[DFT (r2SCAN)] CoRu/a-ZrO₂ gate stack (remark: a learned potential made the glass): workfunction of the detached gate metal = 4.47 eV, work of separation with slabs frozen at the interface geometry = 2.01 J m-2
[r2SCAN+rVV10] Fm-3m TiN(100) on P63/mmc BN(0001): shortest distance across the interface = 3.30 Å, interface dipole Δ = 0.391 eV
[r2SCAN+rVV10 with HSE06 band edges] Ag(111) (Fm3̄m) on top of Ba₂TiO₄(101̄) (P2₁/c) (remark: this method failed a lab check: a barrier's change between two metals on one substrate): electron barrier height = 2.46 eV, hole barrier height = 3.30 eV
[r2SCAN+rVV10] Mo₂N(101) (I4₁/amd)/ScAl₃N₄(010) (Cm) [wurtzite (11-20)] interface: shortest distance across the interface = 1.98 Å, interface dipole Δ = 0.444 eV
[r2SCAN+rVV10] R-3m Ba3V2O8(0001) on C2/c SrAl4O7(110): work of separation W_sep = 1.26 J m-2, shortest distance across the interface = 1.77 Å, interface dipole Δ = -1.42 eV
[r2SCAN+rVV10] Co(0001) on Li₂O(110) (antifluorite structure) (remark: this method failed a lab check: a work of adhesion's change between two substrates): work of separation W_sep = 1.21 J m-2, W_adh (upper limit 2 × metal surface energy) = 1.21 J m-2, contact angle θ = 122 degrees
[r2SCAN+rVV10 with HSE06 band edges] P4/mmm CoPt(001) on Fm-3m MnS(100) (remark: this method failed a lab check: a barrier's change between two metals on one substrate): electron barrier height = 0.833 eV, hole barrier height = 1.99 eV
[r2SCAN+rVV10 with HSE06 band edges] F-43m GaP(100) on P42/nmc ZrO2(001), fit 2: valence-band edge of GaP above that of ZrO₂ = 3.96 eV, conduction-band edge of GaP above that of ZrO₂ = 0.481 eV